DFT results

NpZnGe2 (P4/mmm)
functional: r2SCAN
mean energy of a set of vacancies: 1.24 eV

TcNi2 (No. 71)
functional: r2SCAN
mean energy of a set of vacancies: 1.78 eV

TbCoGa4Ge (No. 123)
functional: r2SCAN
mean energy of a set of vacancies: 0.48 eV

DyCu4Hg (F-43m)
functional: r2SCAN
mean energy of a set of vacancies: 1.25 eV

ReNi2 (Immm)
functional: r2SCAN
mean energy of a set of vacancies: 1.94 eV

ThCr2Si2-type SmCo2Si2
functional: r2SCAN
mean energy of a set of vacancies: 2.36 eV

Cu3Si (No. 194)
functional: r2SCAN
mean energy of a set of vacancies: 0.69 eV

Sr2Mg7 (R-3m)
functional: r2SCAN
mean energy of a set of vacancies: 0.98 eV

PdBi (No. 194)
functional: r2SCAN+rVV10
mean energy of a set of vacancies: 1.17 eV

NaCl-type ErBi
functional: r2SCAN+rVV10
mean energy of a set of vacancies: 2.69 eV

Nd5Bi3 (No. 193)
functional: r2SCAN
mean energy of a set of vacancies: 1.34 eV

Cu3Al2 (No. 166)
functional: r2SCAN
mean energy of a set of vacancies: 0.06 eV

Mn2Co3Si (Cmmm)
functional: r2SCAN
mean energy of a set of vacancies: 1.77 eV

Tc3Fe2Si3 (No. 193)
functional: r2SCAN
mean energy of a set of vacancies: 1.89 eV

Mn3Fe2Ge3 (No. 193)
functional: r2SCAN
mean energy of a set of vacancies: 0.79 eV

Zr6Ga2C (No. 14)
functional: PBEsol
mean energy of a set of vacancies: 2.26 eV

Fe2Pt3Al (No. 65)
functional: r2SCAN
mean energy of a set of vacancies: 0.50 eV

α-Ta5Si3 (I4/mcm)
functional: r2SCAN
mean energy of a set of vacancies: 2.09 eV

BaIn4 (No. 139)
functional: r2SCAN
mean energy of a set of vacancies: 0.79 eV

Cu8Si (Cmcm)
functional: r2SCAN
mean energy of a set of vacancies: 0.83 eV

Sc3Sn (No. 194)
functional: r2SCAN
mean energy of a set of vacancies: 1.49 eV

Fe8Ga (No. 139)
functional: r2SCAN
mean energy of a set of vacancies: 1.55 eV

CaCuGe3 (No. 10)
functional: r2SCAN
mean energy of a set of vacancies: 0.86 eV

C16 CuAl2
functional: r2SCAN
mean energy of a set of vacancies: 1.12 eV